r²SCAN+rVV10 run on clean Ge(111)-2×2 with adatoms, reaction Al(CH3)3(g) → Al(CH3)2* + CH3* (dissociative adsorption; Al(CH3)2 goes to the Ge rest atom and CH3 to the Ge adatom) at an adatom and the nearest rest atom (bare Ge and bare Ge), 1.66 nm² cell finished: length of the new Al-Ge bond in the product = 2.47 Å, length of the new C-Ge bond in the product = 1.98 Å